Calculated properties

Within DFT-HSE06, neutral Nᵢ in Ta₃Ti₂VC₆ [P-1] (24-atom cell) is found to have an electronic density of states near the Fermi level (within about 0.4 eV) of 0.265 states/eV per atom. Within N12, MgCo₄Sn₆ [I-42m] is found to have an electronic density of states near the Fermi level (within about 0.4 eV) of 0.455 states/eV per atom. Within DFT (LDA), Ba₂Sc₂CuAgSe₆ [Pm] (remark: doubtful: it includes the strain energy of another functional's geometry) is found to have a ΔH_f of -1.55 eV per atom. Within MS2, neutral V_{Zn} (site 3 of 3) in MgCdZn₆S₈ [P-42m] (32-atom cell, from the pure elements) (remark: doubtful: it includes the strain energy of another functional's geometry) is found to have a defect formation energy of 4.22 eV.